4H-SiC, As-Sc pair (As_Si–Sc_Si), 4H polytype, charge +1, spin 1/2, on the hexagonal site of Si and the quasi-cubic site of Si, about Cs symmetry, nucleus: Si with 4 C at 1.87 to 1.89 Å, 4.5 Å from the atom with the most spin, mean of 2 alike by r²SCAN on HSE06 geometries → net spin on the atom (in its Voronoi cell) 0.011 electrons